Calculated properties

1. Y2TiMnGa2B (space group Cm): PBEsol magnetic moment 0.16 μ_B/atom
2. Ge4InLa2Pt3 (space group No. 115), La_Pt[0] (4-fold site), 30-atom supercell, referenced to the pure elements: PBEsol (remark: doubtful: the cell, or its vacuum, may be too small for this result) formation energy 2.22 eV
3. Ba2O6RuTa (space group No. 225), Nb_Ta, site fraction 1/4: r²SCAN (remark: doubtful) energy of substitution 0.55 eV
4. PbSe2Sn2Te (space group No. 156), Ga_Sn (next to 3 Se and 3 Te), site fraction 1/8: r²SCAN (remark: doubtful: the cells may differ in a second way, such as a distortion that only some of them made, so their differences needn't come from the stated change) lattice constant c 10.85 angstrom, mean dopant–neighbour distance over the 6 closest atoms 3.050 angstrom
5. CN3Ti3V (space group No. 160), (11-20) facet, thickness t = 5.9 Å: r²SCAN mean distance to the closest neighbouring atom 1.969 angstrom, distance between the top and bottom atomic planes of the slab 4.508 angstrom, shortest interatomic contact 1.880 angstrom
6. AcLi2NaP2 (space group No. 164), Li_Na[0], 54-atom supercell, referenced to the pure elements: HSE06 (remark: doubtful: it includes the strain energy of another functional's geometry) formation energy -0.35 eV
7. rutile VO2 (space group P42/mnm), (110) surface, 9.6 Å film: PBEsol density of states within about 0.2 eV of the Fermi energy 0.384 states/eV per atom, spin polarisation in the vicinity of the Fermi level 79.04 %, highest spin magnetic moment among all atomic sites 1.267 μB
8. FeRh2Ti3 (space group No. 123), (110) facet, thickness t = 8.2 Å: r²SCAN density of states within about 0.2 eV of the Fermi energy 0.777 states/eV per atom
9. AlAu6Pd (space group No. 69): HSE06 calculated VBM–CBM gap 0.00 eV
10. Ge6S3SnTe4 (space group No. 8): ωB97X calculated largest spacing between adjacent energy levels near the Fermi level 4.347 eV, calculated energy gap between occupied and unoccupied states 4.347 eV
11. GeInS3 (space group No. 162), freestanding sheet, 2L: r2SCAN+D3(BJ) E_vac − E_VBM 6.49 eV
12. CaO3Sn, film, in (110) orientation,, approximately 12 Å thick, indexed in the unit cell of the ordered structure: PBEsol E_vac − E_VBM 5.67 eV